DFT results

## Ag2Rb4PAs (space group Amm2)
PBEsol results
hole eff. mass (directional harmonic avg.): 1.540 m_e

## BiLaO3 (space group Pnma)
BEEF-vdW results
hole eff. mass (directional harmonic avg.): 1.287 m_e

## MnK2Cl4Br2 (space group I4/mmm)
r2SCAN results
remark: doubtful
hole eff. mass (directional harmonic avg.): 1.255 m_e

## Cs2CuMnI3Cl3 (space group Fmm2)
r2SCAN results
remark: doubtful
hole eff. mass (directional harmonic avg.): 0.743 m_e

## Ba2BiSb3O8 (space group Cm)
rev-vdW-DF2 results
hole eff. mass (directional harmonic avg.): 1.423 m_e
ΔE_mix vs. C2/m BaBi2O4 and C2/m BaSb2O4: -0.968 meV/atom

## HgZn3S2Se2 (space group C2)
r2SCAN results
hole eff. mass (directional harmonic avg.): 0.291 m_e

## NaKCs6S4 (space group I-42m)
r2SCAN+D4 results
hole eff. mass (directional harmonic avg.): 2.221 m_e

## MoW2S4Te2 (space group Cm), two-dimensional (2D) nanosheet, thickness 1 layer
SG4 results
hole eff. mass (directional harmonic avg.): 5.888 m_e

## ordered In0.5Al0.5Se (space group P-1)
r2SCAN results
hole eff. mass (directional harmonic avg.): 0.380 m_e

## Br4ICl3 (space group Imm2)
rev-vdW-DF2 results
remark: doubtful
hole eff. mass (directional harmonic avg.): 1.567 m_e

## HgAl3GaSb4Te (space group Pm)
r2SCAN results
hole eff. mass (directional harmonic avg.): 0.155 m_e
ΔE_mix vs. R3m HgGa4Sb4Te and R3m HgAl4Sb4Te: -0.357 meV/atom

## Au3TlO6 (space group C2/m)
r2SCAN+D3(BJ) results
hole eff. mass (directional harmonic avg.): 1.272 m_e